Calculated properties

Formula	Symmetry	Theory	Remark	Result
cubic potassium hexachlororhenate(IV)	-	r2SCAN+rVV10	has imaginary modes	maximum imaginary frequency in the phonon spectrum (given as negative) -26 cm^-1; frequency of the highest phonon mode 359 cm^-1
Ruddlesden–Popper NaNdTiO₄	P4/nmm	DFT (r2SCAN)	has imaginary modes	maximum imaginary frequency in the phonon spectrum (given as negative) -36 cm^-1; frequency of the highest phonon mode 913 cm^-1; ωLO,max at Γ 913 cm^-1
monoclinic CaBiO₃	P2₁/c	DFT (r2SCAN)	has imaginary modes	maximum imaginary frequency in the phonon spectrum (given as negative) -67 cm^-1; frequency of the highest phonon mode 597 cm^-1; ωLO,max at Γ 582 cm^-1
cubic Fe₄O₄(AsO₄)₃	P4̄3m	r2SCAN+U	has imaginary modes	maximum imaginary frequency in the phonon spectrum (given as negative) -226 cm^-1; frequency of the highest phonon mode 894 cm^-1
orthorhombic La₅Si₃N₉	Cmce	DFT (r2SCAN)	has imaginary modes	maximum imaginary frequency in the phonon spectrum (given as negative) -15 cm^-1; frequency of the highest phonon mode 1110 cm^-1; ωLO,max at Γ 1110 cm^-1
orthorhombic PZT 40/60	Pmm2	DFT (r2SCAN)	has imaginary modes	maximum imaginary frequency in the phonon spectrum (given as negative) -42 cm^-1; frequency of the highest phonon mode 866 cm^-1; ωLO,max at Γ 818 cm^-1
orthorhombic ScInO₃	Pnma	DFT (r2SCAN)	has imaginary modes	maximum imaginary frequency in the phonon spectrum (given as negative) -139 cm^-1; frequency of the highest phonon mode 728 cm^-1; ωLO,max at Γ 728 cm^-1
monoclinic KLiRhF₅	C2/c	DFT (r2SCAN)	has imaginary modes	maximum imaginary frequency in the phonon spectrum (given as negative) -49 cm^-1; frequency of the highest phonon mode 622 cm^-1; ωLO,max at Γ 622 cm^-1